Crystal	Symmetry	Case	Theory	Result
Al3As2Sb	P3m1	-	HSE06@PBE	computed lowest direct band-gap energy E_dir 1.386 eV
intermetallic CoNi2Cu2	R3m	-0.5% biaxial strain in the (0001) plane	EAM (force field)	mean atomic volume 11.2 A^3/atom
Ti7CN6	R-3m	-2.4% uniaxial strain along [1-100]	DFT-r2SCAN	near-Fermi-level density of states (DOS, window half-width ≈ 0.4 eV) 0.374 states/eV per atom; E_strain 8.628 meV atom⁻¹; uniaxial normal stress (compression negative) -12.03 GPa
perovskite MgGeO3	-	+0.5% biaxial strain in the (001) plane	DFT (LDA)	E_strain 0.635 meV atom⁻¹; avg. in-plane stress (+ = tension) 2.251 GPa